{"formula": "non-crystalline In-Zn oxide of metal composition In:Zn = 1:3", "case": "O atom (of a hydroxyl; neighbours Zn at 2.02 Å (which has 4 O), Zn at 2.06 Å (4 O), In at 2.20 Å (5 O); H at 0.990 Å; 0.99 Å from the defect) at interstitial H (charge +1; as a hydroxyl; nearest metals Zn at 2.4 Å, Zn at 2.4 Å, Zn at 2.6 Å, Zn at 2.6 Å and In at 2.6 Å), 1 eV smearing, energy calibration from the experimental ZnO peak position", "xc": "r²SCAN with half a core hole", "remark": "such values missed their lab check; a learned potential made the glass", "onset of the O K-edge absorption (where the cross-section reaches 0.25 Mb) [eV]": 533.41, "centroid of the O K-edge absorption (over 528 to 548 eV) [eV]": 540.13, "peak energy of the O K-edge absorption (the only peak) [eV]": 539.8}
{"formula": "amorphous phase of In-Ga-Zn-O with 1:4:1 cation stoichiometry", "case": "O atom (neighbours Ga at 1.83 Å (which has 4 O), Ga at 1.87 Å (4 O), Ga at 2.02 Å (6 O); 3.39 Å from the defect) at an O vacancy (charge +2; the missing O was bonded to 1 In and 2 Ga; nearest metals Ga at 2.6 Å, In at 2.7 Å, Ga at 3.1 Å, Ga at 3.3 Å and Zn at 3.4 Å), 1 eV smearing, energy calibration from the experimental ZnO peak position", "xc": "LAK with a full core hole on r²SCAN geometries", "remark": "such values missed their lab check; a learned potential made the glass; includes a lasting rearrangement of the glass", "onset of the O K-edge absorption (where the cross-section reaches 0.25 Mb) [eV]": 532.87, "centroid of the O K-edge absorption (over 528 to 548 eV) [eV]": 538.82, "peak energy of the O K-edge absorption (1st of 2 peaks) [eV]": 535.2, "peak energy of the O K-edge absorption (2nd of 2 peaks) [eV]": 539.2}
{"formula": "a-InGaZnO₄ cooled at a rate of 270 × 10¹² K/s", "case": "O atom (neighbours Ga at 1.82 Å (which has 4 O), Ga at 1.94 Å (5 O), Zn at 1.99 Å (4 O)), quenched structure 8, no defects, broadening of 1 eV, energy axis shifted so the ZnO peak matches experiment", "xc": "r²SCAN with half a core hole", "remark": "such values missed their lab check; a learned potential made the glass", "onset of the O K-edge absorption (where the cross-section reaches 0.25 Mb) [eV]": 531.96, "centroid of the O K-edge absorption (over 528 to 548 eV) [eV]": 539.46, "peak energy of the O K-edge absorption (1st of 4 peaks) [eV]": 534.3, "peak energy of the O K-edge absorption (2nd of 4 peaks) [eV]": 536.3, "peak energy of the O K-edge absorption (3rd of 4 peaks) [eV]": 538.6, "peak energy of the O K-edge absorption (4th of 4 peaks) [eV]": 544.1}
{"formula": "non-crystalline In-Ga oxide of metal composition In:Ga = 1:2", "case": "O atom (neighbours Ga at 1.86 Å (which has 4 O), In at 2.02 Å (4 O), In at 2.34 Å (5 O); 1.7 Å from the defect) at an O vacancy (charge +2; the missing O was bonded to 2 In and 1 Ga; nearest metals In at 1.6 Å, Ga at 2.6 Å, In at 2.6 Å, Ga at 3.1 Å and Ga at 3.6 Å), 1 eV smearing, energy calibration from the experimental ZnO peak position", "xc": "r²SCAN with a full core hole", "remark": "such values missed their lab check; a learned potential made the glass; includes a lasting rearrangement of the glass", "onset of the O K-edge absorption (where the cross-section reaches 0.25 Mb) [eV]": 531.05, "centroid of the O K-edge absorption (over 528 to 548 eV) [eV]": 538.41, "peak energy of the O K-edge absorption (1st of 2 peaks) [eV]": 532.3, "peak energy of the O K-edge absorption (2nd of 2 peaks) [eV]": 541.6}
{"formula": "non-crystalline Ga-Zn oxide of metal composition Ga:Zn = 5:1", "case": "O atom (neighbours Ga at 1.93 Å (which has 4 O), Ga at 1.95 Å (5 O), Ga at 1.95 Å (3 O), Zn at 2.37 Å (6 O); 2.67 Å from the defect) at an O vacancy (charge 0; the missing O was bonded to 3 Ga; nearest metals Ga at 1.5 Å, Ga at 1.6 Å, Ga at 2.8 Å, Ga at 3.1 Å and Ga at 3.7 Å), 1 eV smearing, energy calibration from the experimental ZnO peak position", "xc": "r²SCAN with half a core hole", "remark": "such values missed their lab check; a learned potential made the glass", "onset of the O K-edge absorption (where the cross-section reaches 0.25 Mb) [eV]": 532.86, "centroid of the O K-edge absorption (over 528 to 548 eV) [eV]": 538.98, "peak energy of the O K-edge absorption (1st of 3 peaks) [eV]": 534.8, "peak energy of the O K-edge absorption (2nd of 3 peaks) [eV]": 537.8, "peak energy of the O K-edge absorption (3rd of 3 peaks) [eV]": 539.8}
{"formula": "amorphous In-Ga-Zn oxide (In:Ga:Zn = 5:1:6)", "case": "O atom (neighbours In at 2.09 Å (which has 6 O), In at 2.10 Å (6 O), In at 2.23 Å (6 O)), defect-free, quenched sample 6, 1 eV broadening, energy scale calibrated to ZnO's measured peak", "xc": "r²SCAN with half a core hole", "remark": "such values missed their lab check; a learned potential made the glass", "onset of the O K-edge absorption (where the cross-section reaches 0.25 Mb) [eV]": 530.96, "centroid of the O K-edge absorption (over 528 to 548 eV) [eV]": 538.23, "peak energy of the O K-edge absorption (1st of 4 peaks) [eV]": 533.0, "peak energy of the O K-edge absorption (2nd of 4 peaks) [eV]": 536.1, "peak energy of the O K-edge absorption (3rd of 4 peaks) [eV]": 538.6, "peak energy of the O K-edge absorption (4th of 4 peaks) [eV]": 545.0}
{"formula": "amorphous phase of In-Ga-Zn-O with 1:3:2 cation stoichiometry", "case": "O atom (neighbours Zn at 1.89 Å (which has 4 O), Zn at 1.98 Å (4 O), In at 2.04 Å (5 O)), quenched structure 8, no defects, broadening of 1 eV, energy axis shifted so the ZnO peak matches experiment", "xc": "LAK with a full core hole on r²SCAN geometries", "remark": "such values missed their lab check; a learned potential made the glass", "onset of the O K-edge absorption (where the cross-section reaches 0.25 Mb) [eV]": 531.13, "centroid of the O K-edge absorption (over 528 to 548 eV) [eV]": 538.47, "peak energy of the O K-edge absorption (1st of 3 peaks) [eV]": 533.2, "peak energy of the O K-edge absorption (2nd of 3 peaks) [eV]": 537.2, "peak energy of the O K-edge absorption (3rd of 3 peaks) [eV]": 540.5}
{"formula": "amorphous In-Ga-Zn oxide (In:Ga:Zn = 2:3:1)", "case": "O atom (neighbours Ga at 1.94 Å (which has 5 O), Zn at 1.99 Å (4 O), In at 2.15 Å (6 O)), defect-free, quenched sample 5, 1 eV broadening, energy scale calibrated to ZnO's measured peak", "xc": "r²SCAN with half a core hole", "remark": "such values missed their lab check; a learned potential made the glass", "onset of the O K-edge absorption (where the cross-section reaches 0.25 Mb) [eV]": 531.27, "centroid of the O K-edge absorption (over 528 to 548 eV) [eV]": 538.87, "peak energy of the O K-edge absorption (1st of 5 peaks) [eV]": 534.1, "peak energy of the O K-edge absorption (2nd of 5 peaks) [eV]": 538.2, "peak energy of the O K-edge absorption (3rd of 5 peaks) [eV]": 540.1, "peak energy of the O K-edge absorption (4th of 5 peaks) [eV]": 541.8}
{"formula": "non-crystalline In-Zn oxide of metal composition In:Zn = 2:1", "case": "O atom (neighbours Zn at 1.92 Å (which has 4 O), In at 2.05 Å (5 O), In at 2.12 Å (5 O); 2.5 Å from the defect) at an O vacancy (charge +2; the missing O was bonded to 3 In and 1 Zn; nearest metals In at 2.3 Å, In at 2.5 Å, In at 2.6 Å, In at 2.8 Å and Zn at 2.9 Å), 1 eV smearing, energy calibration from the experimental ZnO peak position", "xc": "r²SCAN with half a core hole", "remark": "such values missed their lab check; a learned potential made the glass; includes a lasting rearrangement of the glass", "onset of the O K-edge absorption (where the cross-section reaches 0.25 Mb) [eV]": 530.89, "centroid of the O K-edge absorption (over 528 to 548 eV) [eV]": 538.59, "peak energy of the O K-edge absorption (1st of 5 peaks) [eV]": 533.4, "peak energy of the O K-edge absorption (2nd of 5 peaks) [eV]": 537.3, "peak energy of the O K-edge absorption (3rd of 5 peaks) [eV]": 539.6, "peak energy of the O K-edge absorption (4th of 5 peaks) [eV]": 541.6}
{"formula": "non-crystalline In-Ga oxide of metal composition In:Ga = 1:1", "case": "hydroxyl's O at interstitial H (charge +1)", "xc": "r²SCAN with half a core hole", "remark": "such values missed their lab check; a learned potential made the glass; some sites include a lasting rearrangement of the glass", "onset of the O K-edge absorption (where the cross-section reaches 0.25 Mb, with 1 eV broadening, calibrated to ZnO's measured peak, mean over the 5 sites where it's bonded to 3 In) [eV]": 533.27, "onset of the O K-edge absorption (where the cross-section reaches 0.25 Mb, with 1 eV broadening, calibrated to ZnO's measured peak, mean over the 9 sites where it's bonded to 1 In and 1 Ga) [eV]": 533.20, "centroid of the O K-edge absorption (over 528 to 548 eV, with 1 eV broadening, calibrated to ZnO's measured peak, mean over 32 sites) [eV]": 540.21, "centroid of the O K-edge absorption (over 528 to 548 eV, with 1 eV broadening, calibrated to ZnO's measured peak, lowest of 32 sites) [eV]": 539.33, "centroid of the O K-edge absorption (over 528 to 548 eV, with 1 eV broadening, calibrated to ZnO's measured peak, highest of 32 sites) [eV]": 540.73, "scatter (1σ) of the centroid of the O K-edge absorption (over 32 sites) [eV]": 0.32}
{"formula": "non-crystalline Ga-Zn oxide of metal composition Ga:Zn = 1:1", "case": "O atom (neighbours Ga at 1.86 Å (which has 4 O), Ga at 1.93 Å (4 O), Ga at 1.97 Å (4 O); 1.86 Å from the defect) at an O vacancy (charge +2; the missing O was bonded to 2 Ga and 1 Zn; nearest metals Ga at 2.0 Å, Ga at 2.4 Å, Zn at 2.7 Å, Ga at 3.5 Å and Ga at 3.7 Å), 1 eV smearing, energy calibration from the experimental ZnO peak position", "xc": "r²SCAN with half a core hole", "remark": "such values missed their lab check; a learned potential made the glass", "onset of the O K-edge absorption (where the cross-section reaches 0.25 Mb) [eV]": 532.41, "centroid of the O K-edge absorption (over 528 to 548 eV) [eV]": 539.11, "peak energy of the O K-edge absorption (1st of 3 peaks) [eV]": 533.7, "peak energy of the O K-edge absorption (2nd of 3 peaks) [eV]": 538.6, "peak energy of the O K-edge absorption (3rd of 3 peaks) [eV]": 544.8}
{"formula": "amorphous phase of In-Ga-Zn-O with 4:1:1 cation stoichiometry", "case": "O atom (neighbours Zn at 1.93 Å (which has 4 O), In at 2.11 Å (6 O), In at 2.15 Å (5 O), In at 2.53 Å (4 O); 3.1 Å from the defect) at an O vacancy (charge 0; the missing O was bonded to 4 In; nearest metals In at 1.8 Å, In at 2.1 Å, In at 2.2 Å, In at 2.8 Å and In at 3.5 Å), 1 eV smearing, energy calibration from the experimental ZnO peak position", "xc": "r²SCAN with a full core hole", "remark": "such values missed their lab check; a learned potential made the glass; includes a lasting rearrangement of the glass", "onset of the O K-edge absorption (where the cross-section reaches 0.25 Mb) [eV]": 531.18, "centroid of the O K-edge absorption (over 528 to 548 eV) [eV]": 538.15, "peak energy of the O K-edge absorption (1st of 4 peaks) [eV]": 532.9, "peak energy of the O K-edge absorption (2nd of 4 peaks) [eV]": 535.6, "peak energy of the O K-edge absorption (3rd of 4 peaks) [eV]": 538.8, "peak energy of the O K-edge absorption (4th of 4 peaks) [eV]": 544.9}
{"formula": "In₂O₃ in the amorphous phase", "case": "O atom (neighbours In at 2.08 Å (which has 5 O), In at 2.20 Å (6 O), In at 2.29 Å (5 O), In at 2.45 Å (6 O); 2.32 Å from the defect) at an O vacancy (charge +2; the missing O was bonded to 4 In; nearest metals In at 2.5 Å, In at 2.5 Å, In at 2.5 Å, In at 2.7 Å and In at 3.5 Å), 1 eV smearing, energy calibration from the experimental ZnO peak position", "xc": "LAK with a full core hole on r²SCAN geometries", "remark": "such values missed their lab check; a learned potential made the glass", "onset of the O K-edge absorption (where the cross-section reaches 0.25 Mb) [eV]": 530.54, "centroid of the O K-edge absorption (over 528 to 548 eV) [eV]": 537.99, "peak energy of the O K-edge absorption (1st of 4 peaks) [eV]": 531.9, "peak energy of the O K-edge absorption (2nd of 4 peaks) [eV]": 533.3, "peak energy of the O K-edge absorption (3rd of 4 peaks) [eV]": 538.1, "peak energy of the O K-edge absorption (4th of 4 peaks) [eV]": 545.5}
{"formula": "amorphous Ga-Zn oxide (Ga:Zn = 1:5)", "case": "O atom (neighbours Zn at 1.95 Å (which has 4 O), Zn at 1.95 Å (4 O), Zn at 1.98 Å (4 O), Zn at 2.06 Å (5 O)), defect-free, quenched sample 2, 1 eV broadening, energy scale calibrated to ZnO's measured peak", "xc": "r²SCAN with a full core hole", "remark": "such values missed their lab check; a learned potential made the glass", "onset of the O K-edge absorption (where the cross-section reaches 0.25 Mb) [eV]": 532.03, "centroid of the O K-edge absorption (over 528 to 548 eV) [eV]": 538.59, "peak energy of the O K-edge absorption (1st of 3 peaks) [eV]": 534.5, "peak energy of the O K-edge absorption (2nd of 3 peaks) [eV]": 537.3, "peak energy of the O K-edge absorption (3rd of 3 peaks) [eV]": 542.1}
{"formula": "amorphous phase of In-Ga-Zn-O with 3:1:1 cation stoichiometry", "case": "O atom (neighbours Ga at 1.90 Å (which has 4 O), In at 2.09 Å (5 O), In at 2.22 Å (6 O), In at 2.43 Å (6 O); 2.0 Å from the defect) at an O vacancy (charge +2; the missing O was bonded to 2 In and 1 Ga; nearest metals Ga at 1.7 Å, In at 2.1 Å, In at 2.3 Å, In at 3.2 Å and Ga at 3.3 Å), 1 eV smearing, energy calibration from the experimental ZnO peak position", "xc": "r²SCAN with half a core hole", "remark": "such values missed their lab check; a learned potential made the glass", "onset of the O K-edge absorption (where the cross-section reaches 0.25 Mb) [eV]": 531.94, "centroid of the O K-edge absorption (over 528 to 548 eV) [eV]": 538.47, "peak energy of the O K-edge absorption (1st of 2 peaks) [eV]": 534.4, "peak energy of the O K-edge absorption (2nd of 2 peaks) [eV]": 538.8}
{"formula": "non-crystalline In-Ga oxide of metal composition In:Ga = 3:1", "case": "O atom (neighbours Ga at 1.86 Å (which has 5 O), In at 2.02 Å (4 O), In at 2.20 Å (6 O)), quenched structure 7, no defects, broadening of 1 eV, energy axis shifted so the ZnO peak matches experiment", "xc": "LAK with a full core hole on r²SCAN geometries", "remark": "such values missed their lab check; a learned potential made the glass", "onset of the O K-edge absorption (where the cross-section reaches 0.25 Mb) [eV]": 531.16, "centroid of the O K-edge absorption (over 528 to 548 eV) [eV]": 538.37, "peak energy of the O K-edge absorption (1st of 4 peaks) [eV]": 533.0, "peak energy of the O K-edge absorption (2nd of 4 peaks) [eV]": 535.7, "peak energy of the O K-edge absorption (3rd of 4 peaks) [eV]": 537.2, "peak energy of the O K-edge absorption (4th of 4 peaks) [eV]": 540.2}
{"formula": "non-crystalline Ga-Zn oxide of metal composition Ga:Zn = 1:2", "case": "O atom (neighbours Ga at 1.83 Å (which has 4 O), Zn at 1.92 Å (4 O), Zn at 1.98 Å (5 O), Zn at 2.47 Å (5 O)), quenched structure 4, no defects, broadening of 1 eV, energy axis shifted so the ZnO peak matches experiment", "xc": "r²SCAN with a full core hole", "remark": "such values missed their lab check; a learned potential made the glass", "onset of the O K-edge absorption (where the cross-section reaches 0.25 Mb) [eV]": 532.40, "centroid of the O K-edge absorption (over 528 to 548 eV) [eV]": 538.74, "peak energy of the O K-edge absorption (1st of 3 peaks) [eV]": 535.4, "peak energy of the O K-edge absorption (2nd of 3 peaks) [eV]": 537.5, "peak energy of the O K-edge absorption (3rd of 3 peaks) [eV]": 544.8}
{"formula": "amorphous In-Ga oxide (In:Ga = 2:1)", "case": "random O atom, defect-free", "xc": "LAK with a full core hole on r²SCAN geometries", "remark": "such values missed their lab check; a learned potential made the glass", "onset of the O K-edge absorption (where the cross-section reaches 0.25 Mb, with 1 eV broadening, calibrated to ZnO's measured peak, mean over the 7 sites where it's bonded to 3 In) [eV]": 531.15, "onset of the O K-edge absorption (where the cross-section reaches 0.25 Mb, with 1 eV broadening, calibrated to ZnO's measured peak, mean over the 18 sites where it's bonded to 3 In and 1 Ga) [eV]": 531.95, "onset of the O K-edge absorption (where the cross-section reaches 0.25 Mb, with 1 eV broadening, calibrated to ZnO's measured peak, mean over the 12 sites where it's bonded to 4 In) [eV]": 531.61, "onset of the O K-edge absorption (where the cross-section reaches 0.25 Mb, with 1 eV broadening, calibrated to ZnO's measured peak, mean over the 6 sites where it's bonded to 1 In and 2 Ga) [eV]": 532.43, "centroid of the O K-edge absorption (over 528 to 548 eV, with 1 eV broadening, calibrated to ZnO's measured peak, mean over 64 sites) [eV]": 538.41, "centroid of the O K-edge absorption (over 528 to 548 eV, with 1 eV broadening, calibrated to ZnO's measured peak, lowest of 64 sites) [eV]": 537.81}
{"formula": "amorphous Ga-Zn oxide (Ga:Zn = 2:1)", "case": "O atom (neighbours Ga at 1.78 Å (which has 4 O), Ga at 1.79 Å (4 O)), defect-free, quenched sample 4, 1 eV broadening, energy scale calibrated to ZnO's measured peak", "xc": "LAK with a full core hole on r²SCAN geometries", "remark": "such values missed their lab check; a learned potential made the glass", "onset of the O K-edge absorption (where the cross-section reaches 0.25 Mb) [eV]": 531.66, "centroid of the O K-edge absorption (over 528 to 548 eV) [eV]": 538.54, "peak energy of the O K-edge absorption (1st of 4 peaks) [eV]": 534.2, "peak energy of the O K-edge absorption (2nd of 4 peaks) [eV]": 537.0, "peak energy of the O K-edge absorption (3rd of 4 peaks) [eV]": 541.2, "peak energy of the O K-edge absorption (4th of 4 peaks) [eV]": 545.4}
{"formula": "amorphous phase of In-Ga-Zn-O with 1:1:4 cation stoichiometry", "case": "O atom (neighbours Ga at 1.86 Å (which has 4 O), Zn at 1.95 Å (4 O), Zn at 1.95 Å (4 O)), quenched structure 5, no defects, broadening of 1 eV, energy axis shifted so the ZnO peak matches experiment", "xc": "r²SCAN with a full core hole", "remark": "such values missed their lab check; a learned potential made the glass", "onset of the O K-edge absorption (where the cross-section reaches 0.25 Mb) [eV]": 532.04, "centroid of the O K-edge absorption (over 528 to 548 eV) [eV]": 538.48, "peak energy of the O K-edge absorption (1st of 2 peaks) [eV]": 534.3, "peak energy of the O K-edge absorption (2nd of 2 peaks) [eV]": 536.5}
{"formula": "amorphous phase of In-Ga-Zn-O with 2:1:2 cation stoichiometry", "case": "O atom (neighbours Zn at 1.93 Å (which has 4 O), In at 2.09 Å (5 O), In at 2.09 Å (5 O), In at 2.41 Å (6 O)), quenched structure 2, no defects, broadening of 1 eV, energy axis shifted so the ZnO peak matches experiment", "xc": "r²SCAN with half a core hole", "remark": "such values missed their lab check; a learned potential made the glass", "onset of the O K-edge absorption (where the cross-section reaches 0.25 Mb) [eV]": 531.25, "centroid of the O K-edge absorption (over 528 to 548 eV) [eV]": 538.78, "peak energy of the O K-edge absorption (1st of 4 peaks) [eV]": 532.8, "peak energy of the O K-edge absorption (2nd of 4 peaks) [eV]": 534.8, "peak energy of the O K-edge absorption (3rd of 4 peaks) [eV]": 539.2, "peak energy of the O K-edge absorption (4th of 4 peaks) [eV]": 542.9}
{"formula": "amorphous In-Ga-Zn oxide (In:Ga:Zn = 2:2:1)", "case": "hydroxyl's O at interstitial H (charge +1)", "xc": "r²SCAN with a full core hole", "remark": "such values missed their lab check; a learned potential made the glass; some sites include a lasting rearrangement of the glass", "onset of the O K-edge absorption (where the cross-section reaches 0.25 Mb, with 1 eV broadening, calibrated to ZnO's measured peak, mean over the 3 sites where it's bonded to 2 In and 1 Ga) [eV]": 533.84, "onset of the O K-edge absorption (where the cross-section reaches 0.25 Mb, with 1 eV broadening, calibrated to ZnO's measured peak, mean over the 4 sites where it's bonded to 2 In and 1 Zn) [eV]": 533.32, "onset of the O K-edge absorption (where the cross-section reaches 0.25 Mb, with 1 eV broadening, calibrated to ZnO's measured peak, mean over the 4 sites where it's bonded to 3 In) [eV]": 533.02, "onset of the O K-edge absorption (where the cross-section reaches 0.25 Mb, with 1 eV broadening, calibrated to ZnO's measured peak, mean over the 5 sites where it's bonded to 1 In and 1 Ga) [eV]": 533.51, "onset of the O K-edge absorption (where the cross-section reaches 0.25 Mb, with 1 eV broadening, calibrated to ZnO's measured peak, mean over the 4 sites where it's bonded to 1 In, 1 Ga and 1 Zn) [eV]": 533.98, "onset of the O K-edge absorption (where the cross-section reaches 0.25 Mb, with 1 eV broadening, calibrated to ZnO's measured peak, mean over the 3 sites where it's bonded to 1 In and 1 Zn) [eV]": 533.15}
{"formula": "amorphous In-Zn oxide (In:Zn = 1:1)", "case": "O atom (neighbours Zn at 1.87 Å (which has 4 O), Zn at 1.95 Å (4 O), In at 2.03 Å (5 O)), defect-free, quenched sample 5, 1 eV broadening, energy scale calibrated to ZnO's measured peak", "xc": "r²SCAN with a full core hole", "remark": "such values missed their lab check; a learned potential made the glass", "onset of the O K-edge absorption (where the cross-section reaches 0.25 Mb) [eV]": 530.84, "centroid of the O K-edge absorption (over 528 to 548 eV) [eV]": 538.56, "peak energy of the O K-edge absorption (1st of 4 peaks) [eV]": 533.8, "peak energy of the O K-edge absorption (2nd of 4 peaks) [eV]": 536.9, "peak energy of the O K-edge absorption (3rd of 4 peaks) [eV]": 542.4, "peak energy of the O K-edge absorption (4th of 4 peaks) [eV]": 545.0}
{"formula": "amorphous In-Ga-Zn oxide (In:Ga:Zn = 1:3:6)", "case": "O atom (neighbours Ga at 1.86 Å (which has 4 O), Ga at 1.89 Å (4 O), In at 2.17 Å (7 O); 3.36 Å from the defect) at an O vacancy (charge +2; the missing O was bonded to 1 Ga and 2 Zn; nearest metals Zn at 2.3 Å, Zn at 2.4 Å, Zn at 2.9 Å, Ga at 3.0 Å and Ga at 3.1 Å), 1 eV broadening, energy scale calibrated to ZnO's measured peak", "xc": "r²SCAN with half a core hole", "remark": "such values missed their lab check; a learned potential made the glass; includes a lasting rearrangement of the glass", "onset of the O K-edge absorption (where the cross-section reaches 0.25 Mb) [eV]": 532.77, "centroid of the O K-edge absorption (over 528 to 548 eV) [eV]": 538.81, "peak energy of the O K-edge absorption (1st of 3 peaks) [eV]": 535.4, "peak energy of the O K-edge absorption (2nd of 3 peaks) [eV]": 538.9, "peak energy of the O K-edge absorption (3rd of 3 peaks) [eV]": 545.6}
{"formula": "amorphous phase of In-Ga-Zn-O with 4:2:3 cation stoichiometry", "case": "O atom (neighbours Ga at 1.87 Å (which has 4 O), In at 2.13 Å (6 O), In at 2.16 Å (5 O)), quenched structure 6, no defects, broadening of 1 eV, energy axis shifted so the ZnO peak matches experiment", "xc": "r²SCAN with half a core hole", "remark": "such values missed their lab check; a learned potential made the glass", "onset of the O K-edge absorption (where the cross-section reaches 0.25 Mb) [eV]": 531.55, "centroid of the O K-edge absorption (over 528 to 548 eV) [eV]": 538.87, "peak energy of the O K-edge absorption (1st of 6 peaks) [eV]": 533.6, "peak energy of the O K-edge absorption (2nd of 6 peaks) [eV]": 535.5, "peak energy of the O K-edge absorption (3rd of 6 peaks) [eV]": 538.4, "peak energy of the O K-edge absorption (4th of 6 peaks) [eV]": 540.6}
{"formula": "amorphous In-Ga-Zn oxide (In:Ga:Zn = 3:2:1)", "case": "O atom (of a hydroxyl; neighbours Ga at 1.92 Å (which has 4 O), In at 2.17 Å (6 O), In at 2.46 Å (6 O); H at 0.998 Å; 1.0 Å from the defect) at interstitial H (charge +1; as a hydroxyl; nearest metals Ga at 2.5 Å, In at 2.6 Å, Ga at 2.6 Å, In at 2.7 Å and In at 2.8 Å), 1 eV broadening, energy scale calibrated to ZnO's measured peak", "xc": "LAK with a full core hole on r²SCAN geometries", "remark": "such values missed their lab check; a learned potential made the glass", "onset of the O K-edge absorption (where the cross-section reaches 0.25 Mb) [eV]": 534.24, "centroid of the O K-edge absorption (over 528 to 548 eV) [eV]": 539.52, "peak energy of the O K-edge absorption (the only peak) [eV]": 539.9}
{"formula": "amorphous In-Ga-Zn oxide (In:Ga:Zn = 5:1:3)", "case": "O atom (neighbours Zn at 1.99 Å (which has 4 O), In at 2.21 Å (5 O), In at 2.26 Å (6 O), In at 2.35 Å (6 O)), defect-free, quenched sample 6, 1 eV broadening, energy scale calibrated to ZnO's measured peak", "xc": "r²SCAN with half a core hole", "remark": "such values missed their lab check; a learned potential made the glass", "onset of the O K-edge absorption (where the cross-section reaches 0.25 Mb) [eV]": 531.16, "centroid of the O K-edge absorption (over 528 to 548 eV) [eV]": 537.97, "peak energy of the O K-edge absorption (1st of 3 peaks) [eV]": 533.0, "peak energy of the O K-edge absorption (2nd of 3 peaks) [eV]": 536.5, "peak energy of the O K-edge absorption (3rd of 3 peaks) [eV]": 543.5}
{"formula": "amorphous Ga2O3", "case": "O atom (neighbours Ga at 1.86 Å (which has 4 O), Ga at 1.87 Å (4 O), Ga at 1.92 Å (4 O); 2.36 Å from the defect) at an O vacancy (charge 0; the missing O was bonded to 3 Ga; nearest metals Ga at 1.6 Å, Ga at 1.8 Å, Ga at 2.1 Å, Ga at 3.1 Å and Ga at 3.3 Å), 1 eV broadening, energy scale calibrated to ZnO's measured peak", "xc": "r²SCAN with a full core hole", "remark": "such values missed their lab check; a learned potential made the glass", "onset of the O K-edge absorption (where the cross-section reaches 0.25 Mb) [eV]": 532.28, "centroid of the O K-edge absorption (over 528 to 548 eV) [eV]": 538.96, "peak energy of the O K-edge absorption (1st of 4 peaks) [eV]": 533.3, "peak energy of the O K-edge absorption (2nd of 4 peaks) [eV]": 537.1, "peak energy of the O K-edge absorption (3rd of 4 peaks) [eV]": 539.9, "peak energy of the O K-edge absorption (4th of 4 peaks) [eV]": 542.8}
{"formula": "amorphous In-Ga-Zn oxide (In:Ga:Zn = 3:1:2)", "case": "O atom (neighbours In at 2.12 Å (which has 5 O), Zn at 2.15 Å (4 O), In at 2.17 Å (6 O), In at 2.29 Å (6 O)), defect-free, quenched sample 6, 1 eV broadening, energy scale calibrated to ZnO's measured peak", "xc": "r²SCAN with half a core hole", "remark": "such values missed their lab check; a learned potential made the glass", "onset of the O K-edge absorption (where the cross-section reaches 0.25 Mb) [eV]": 531.35, "centroid of the O K-edge absorption (over 528 to 548 eV) [eV]": 538.25, "peak energy of the O K-edge absorption (1st of 3 peaks) [eV]": 533.2, "peak energy of the O K-edge absorption (2nd of 3 peaks) [eV]": 539.1, "peak energy of the O K-edge absorption (3rd of 3 peaks) [eV]": 546.7}
{"formula": "non-crystalline In-Ga oxide of metal composition In:Ga = 1:5", "case": "O atom (neighbours Ga at 1.84 Å (which has 4 O), Ga at 1.85 Å (5 O), In at 2.24 Å (5 O)), quenched structure 3, no defects, broadening of 1 eV, energy axis shifted so the ZnO peak matches experiment", "xc": "r²SCAN with a full core hole", "remark": "such values missed their lab check; a learned potential made the glass", "onset of the O K-edge absorption (where the cross-section reaches 0.25 Mb) [eV]": 532.15, "centroid of the O K-edge absorption (over 528 to 548 eV) [eV]": 538.60, "peak energy of the O K-edge absorption (1st of 5 peaks) [eV]": 533.9, "peak energy of the O K-edge absorption (2nd of 5 peaks) [eV]": 536.0, "peak energy of the O K-edge absorption (3rd of 5 peaks) [eV]": 538.2, "peak energy of the O K-edge absorption (4th of 5 peaks) [eV]": 540.2}
{"formula": "non-crystalline In-Zn oxide of metal composition In:Zn = 1:2", "case": "O atom (neighbours Zn at 1.89 Å (which has 3 O), Zn at 1.96 Å (4 O), Zn at 2.00 Å (4 O), Zn at 2.05 Å (4 O); 3.11 Å from the defect) at an O vacancy (charge 0; the missing O was bonded to 2 In and 2 Zn; nearest metals In at 1.5 Å, Zn at 1.9 Å, Zn at 2.4 Å, In at 2.5 Å and Zn at 2.9 Å), 1 eV smearing, energy calibration from the experimental ZnO peak position", "xc": "r²SCAN with a full core hole", "remark": "such values missed their lab check; a learned potential made the glass; includes a lasting rearrangement of the glass", "onset of the O K-edge absorption (where the cross-section reaches 0.25 Mb) [eV]": 532.11, "centroid of the O K-edge absorption (over 528 to 548 eV) [eV]": 538.73, "peak energy of the O K-edge absorption (1st of 4 peaks) [eV]": 534.5, "peak energy of the O K-edge absorption (2nd of 4 peaks) [eV]": 537.0, "peak energy of the O K-edge absorption (3rd of 4 peaks) [eV]": 542.5, "peak energy of the O K-edge absorption (4th of 4 peaks) [eV]": 547.1}
{"formula": "amorphous phase of In-Ga-Zn-O with 2:1:3 cation stoichiometry", "case": "O atom (neighbours Zn at 1.94 Å (which has 5 O), Zn at 1.94 Å (4 O), In at 2.15 Å (6 O), In at 2.28 Å (5 O)), quenched structure 4, no defects, broadening of 1 eV, energy axis shifted so the ZnO peak matches experiment", "xc": "r²SCAN with half a core hole", "remark": "such values missed their lab check; a learned potential made the glass", "onset of the O K-edge absorption (where the cross-section reaches 0.25 Mb) [eV]": 531.67, "centroid of the O K-edge absorption (over 528 to 548 eV) [eV]": 538.82, "peak energy of the O K-edge absorption (1st of 2 peaks) [eV]": 533.1, "peak energy of the O K-edge absorption (2nd of 2 peaks) [eV]": 537.4}